Simulation summary

Within DFT-LDA, In<sub>4</sub>N<sub>3</sub>Sb (P3m1, #156) is found to have a D(E) averaged from about 0.2 eV below to about 0.2 eV above E<sub>F</sub> of 0.194 states/eV per atom.

Within OFR2, Al<sub>4</sub>YSr (F-43m, #216) (-0.5% biaxial strain in the (110) plane) is found to have a D(E) averaged from about 0.2 eV below to about 0.2 eV above E<sub>F</sub> of 0.568 states/eV per atom, a strain energy of 0.624 meV atom⁻¹ and an average in-plane normal stress (+ tensile, − compressive) of -0.761 GPa.

VZrS3Te (P3m1) was studied in BLYP+SOC, where its D(E) averaged from about 0.2 eV below to about 0.2 eV above E<sub>F</sub> equals 0.495 states/eV per atom, its maximum site-projected spin moment equals 1.246 μ_B and its largest magnitude of the atomic orbital moment μ<sub>L</sub> equals 0.016 μ_B.

ZrRh2Cu (P4/mmm) was studied in DFT-LDA, where its D(E) averaged from about 0.2 eV below to about 0.2 eV above E<sub>F</sub> equals 0.812 states/eV per atom and its average electron speed at the Fermi level equals 3.146 10⁵ m/s.

trigonal ReSn2S2Se4 (P3m1, no. 156) was studied in rVV10, where its D(E) averaged from about 0.2 eV below to about 0.2 eV above E<sub>F</sub> equals 0.390 states/eV per atom, its Voigt–Reuss–Hill shear modulus equals 17.10 GPa, its aggregate Young's modulus Y (VRH) equals 43.79 GPa, its elastic stiffness constant C<sub>11</sub> equals 89.23 GPa, its elastic stiffness constant C<sub>12</sub> equals 23.63 GPa and its elastic stiffness constant C<sub>13</sub> equals 16.95 GPa.

Within HSE06 hybrid DFT, B2 iron monosilicide (-2% biaxial strain in the (111) plane) is found to have a D(E) averaged from about 0.2 eV below to about 0.2 eV above E<sub>F</sub> of 0.065 states/eV per atom, a strain energy of 11.61 meV atom⁻¹ and an average in-plane normal stress (+ tensile, − compressive) of -9.974 GPa.

BiSbAs<sub>2</sub> (R3m, #160) (+1% uniaxial strain along [1-100]) was studied in r2SCAN+D3(BJ), where its D(E) averaged from about 0.2 eV below to about 0.2 eV above E<sub>F</sub> equals 0.148 states/eV per atom, its strain energy equals 0.629 meV atom⁻¹, its uniaxial stress (+ tensile, − compressive) equals 0.730 GPa and its average electron speed at the Fermi level equals 4.808 10⁵ m/s.

MoIrGe (F-43m) was studied in DFT-LDA, where its D(E) averaged from about 0.2 eV below to about 0.2 eV above E<sub>F</sub> equals 0.765 states/eV per atom and its average electron speed at the Fermi level equals 3.659 10⁵ m/s.

Within r2SCAN+rVV10, Pd<sub>2</sub>ZrP<sub>2</sub> (P-3m1, #164) is found to have a D(E) averaged from about 0.2 eV below to about 0.2 eV above E<sub>F</sub> of 0.610 states/eV per atom.

Within optB86b-vdW, Zr<sub>2</sub>ZnN (R3m, #160) is found to have a D(E) averaged from about 0.2 eV below to about 0.2 eV above E<sub>F</sub> of 0.638 states/eV per atom and an average electron speed at the Fermi level of 3.051 10⁵ m/s.

Mn<sub>3</sub>V<sub>2</sub> (I4/mmm, #139) was studied in AM05, where its D(E) averaged from about 0.2 eV below to about 0.2 eV above E<sub>F</sub> equals 1.092 states/eV per atom.

Within HSE06 hybrid DFT, InNbTi<sub>2</sub> (Fm-3m, #225) is found to have a D(E) averaged from about 0.2 eV below to about 0.2 eV above E<sub>F</sub> of 0.691 states/eV per atom and an average electron speed at the Fermi level of 4.492 10⁵ m/s.

Within DFT-LDA, Ga<sub>3</sub>V<sub>2</sub>Ti (Cmmm, #65) (+2.4% uniaxial strain along [010]) is found to have a D(E) averaged from about 0.2 eV below to about 0.2 eV above E<sub>F</sub> of 0.521 states/eV per atom, a strain energy of 2.236 meV atom⁻¹ and a uniaxial stress (+ tensile, − compressive) of 2.451 GPa.

Ag<sub>4</sub>ScZr<sub>3</sub> (I4mm, #107) was studied in WC, where its D(E) averaged from about 0.2 eV below to about 0.2 eV above E<sub>F</sub> equals 0.640 states/eV per atom.

Within DFT (PBEsol), TiHf<sub>2</sub>N<sub>3</sub> (I4/mmm, #139) is found to have a D(E) averaged from about 0.2 eV below to about 0.2 eV above E<sub>F</sub> of 0.329 states/eV per atom, a directionally averaged bare plasma frequency of 7.166 eV, an unscreened plasma energy in the basal plane of 8.247 eV, an intraband plasma energy for polarisation parallel to the c axis of 4.248 eV, a direction-averaged ρλ of 7.945 10⁻¹⁶ Ω m² and a ρλ perpendicular to the c-axis of 6.210 10⁻¹⁶ Ω m².

Within DFT (PBEsol), Al<sub>4</sub>Ni<sub>5</sub>Ti (P4/mmm, #123) is found to have a D(E) averaged from about 0.2 eV below to about 0.2 eV above E<sub>F</sub> of 0.671 states/eV per atom.